{"formula": "In2TaVO8", "sg": "Amm2", "xc": "r2SCAN", "remark": "doubtful: it includes the strain energy of another functional's geometry", "mixing energy relative to InVO4 and InTaO4 in the Cmcm structure [meV per atom]": 8.695}
{"formula": "Ge2Sc2SeTe4", "sg": "Cm", "case": "(010) surface, 8.6 Å film", "xc": "r2SCAN", "surface energy [J/m2]": 0.2}
{"formula": "ordered Ta0.5Nb0.5SeTe", "sg": "P-6m2, hexagonal", "case": "indium on the niobium site (InNb), dopant: In, 25%", "xc": "PBE+D3(BJ)", "near-Fermi-level density of states (DOS, window half-width ≈ 0.4 eV) [states/eV per atom]": 0.693}
{"formula": "ordered CsI0.75Br0.25", "sg": "Pm-3m, cubic", "xc": "PET-OMat-S (machine-learned potential)", "volume [A^3/atom]": 58}
{"formula": "rock-salt gallium nitride", "xc": "PBEsol", "unit-cell parameter a [Å]": 4.223, "calculated density [g cm⁻³]": 7.387, "mean distance to the closest neighbouring atom [Å]": 2.111, "average distance from Ga to its 6 nearest neighbors [Å]": 2.111, "experimental value": "GaN (P63mc): density = 6.15 g/cm³ (298 K)"}
{"formula": "ordered Zr0.5Ti0.5Si", "sg": "Pmn2_1, orthorhombic", "case": "(100) face, 7.5-Å-thick slab", "xc": "PBE", "surface energy [J/m2]": 1.8}
{"formula": "L10 MgIn", "case": "(110) face, 9.1-Å-thick slab", "xc": "PBEsol", "WF [eV]": 4.0}
{"formula": "Bi13O20", "sg": "I23, cubic", "case": "neutral missing bismuth atom (VBi) (4-fold site), 33-site supercell", "xc": "r2SCAN", "remark": "doubtful: the average over energy may be far from the value at the Fermi level itself, and can even change the other way", "near-Fermi-level density of states (DOS, window half-width ≈ 0.4 eV) [states/eV per atom]": 0.433}
{"formula": "α-molybdenum trioxide", "case": "sheet, 1L nanosheet", "xc": "PBE0@PBE", "electron affinity (EA) [eV]": 5.9, "experimental value": "MoO3 (Pnma): electron affinity = 6.4 eV"}
{"formula": "In2PBi", "sg": "R3m, rhombohedral", "case": "(11-20) face, 6.6-Å-thick slab", "xc": "PBE", "electron affinity (EA) [eV]": 4.1}
{"formula": "MnBiSbTe4", "sg": "R3m, rhombohedral", "case": "sheet, 1L nanosheet", "xc": "PBE+D3(BJ)", "net magnetic moment μ [Bohr magnetons per atom]": 0.7}
{"formula": "ZrSnS4", "sg": "P2/m, monoclinic", "case": "sheet, 1L nanosheet", "xc": "HSE06", "calculated lowest direct band-gap energy E_dir [eV]": 1.796}